First-principles data

## freestanding (001)-oriented nonpolar Pbcn ZrO2 thin film with a thickness of 8 cation layers, indexed with a = 5.0 Å, b = 5.6 Å, c = 5.2 Å, no adsorbates
r2SCAN+rVV10 results
remark: not checked against measurements; the Pbcn crystal isn't quite a minimum; the film left that phase as it relaxed, and what it became depends on the search
average metal–oxygen bond distance for surface O bonded to 2 cations: 1.98 Å
mean Bader charge qB of μ_2-O at the surface: -1.21 e
average metal–oxygen bond distance for surface O bonded to 4 cations: 2.28 Å
mean Bader charge qB of μ_4-O at the surface: -1.39 e

## free-standing Hf0.5Zr0.5O2 slab (parent phase: monoclinic P21/c, orientation: (101), cation layers: 5), layered order with Hf and Zr each on every other plane, no surface passivation
r2SCAN+rVV10 results
remark: not checked against measurements
mean bond distance from O to its 2 nearest-neighbor cations at the surface where the vacuum level is lower: 1.98 Å
avg. O Bader charge (bound to 2 cations, lower-E_vac face): -1.26 e
mean bond distance from O to its 3 nearest-neighbor cations at the surface where the vacuum level is lower: 2.12 Å
avg. O Bader charge (bound to 3 cations, lower-E_vac face): -1.32 e
mean bond distance from O to its 4 nearest-neighbor cations at the surface where the vacuum level is lower: 2.18 Å
avg. O Bader charge (bound to 4 cations, lower-E_vac face): -1.35 e

## free-standing (101) slab of polar orthorhombic (Pca21) HfO2 with 12 cation layers, without surface passivation, polar axis along [001]
r2SCAN+rVV10 results
remark: not checked against measurements; it may have no barrier to the lower form; only metastable
mean cation–O bond length for 2-coordinate O on the positively polarized surface: 2.00 Å
average Bader charge of 2-fold coordinated O on the positive polar surface: -1.26 e
mean cation–O bond length for 3-coordinate O on the positively polarized surface: 2.13 Å
average Bader charge of 3-fold coordinated O on the positive polar surface: -1.32 e